Computed values

* slab model of the orthorhombic Pca21 Hf₀.₅Zr₀.₅O₂ (101) surface (free-standing, 8 cation layers), polar axis c, Hf and Zr in alternate planes, bare: r2SCAN+rVV10 (remark: not checked against measurements) cation Bader charge averaged over cation layer 1 (layer 1 at the positive polar face) 2.57 e, cation Bader charge averaged over cation layer 2 (layer 1 at the positive polar face) 2.65 e, cation Bader charge averaged over cation layer 3 (layer 1 at the positive polar face) 2.67 e, cation Bader charge averaged over cation layer 4 (layer 1 at the positive polar face) 2.67 e, cation Bader charge averaged over cation layer 5 (layer 1 at the positive polar face) 2.67 e, cation Bader charge averaged over cation layer 6 (layer 1 at the positive polar face) 2.68 e
* free-standing (100) slab of tetragonal (P42/nmc) HfO₂ with 8 cation layers, indexed on a 3.6 × 3.6 × 5.2 Å cell, with 1 × (O replaced by NH) on each face per 37 Å² cell: r2SCAN+rVV10 (remark: not checked against measurements; the film left that phase as it relaxed, and what it became depends on the search) ⟨q_Bader⟩ of cations in cation layer 1 (surface layer = 1, average of both faces) 2.58 e, ⟨q_Bader⟩ of cations in cation layer 2 (surface layer = 1, average of both faces) 2.61 e, ⟨q_Bader⟩ of cations in cation layer 3 (surface layer = 1, average of both faces) 2.64 e, ⟨q_Bader⟩ of cations in cation layer 4 (surface layer = 1, average of both faces) 2.65 e
* slab model of the orthorhombic Pca21 ZrO₂ (011) surface (free-standing, 8 cation layers), polar axis c, in-plane lattice relaxed, with areas as cut, bare, faces named by its polarization as cut: r2SCAN+rVV10 (remark: not checked against measurements; the film left that phase as it relaxed, and what it became depends on the search) cation Bader charge averaged over cation layer 1 (layer 1 at the positive polar face) 2.62 e, cation Bader charge averaged over cation layer 2 (layer 1 at the positive polar face) 2.64 e, cation Bader charge averaged over cation layer 3 (layer 1 at the positive polar face) 2.66 e, cation Bader charge averaged over cation layer 4 (layer 1 at the positive polar face) 2.66 e, cation Bader charge averaged over cation layer 5 (layer 1 at the positive polar face) 2.66 e, cation Bader charge averaged over cation layer 6 (layer 1 at the positive polar face) 2.66 e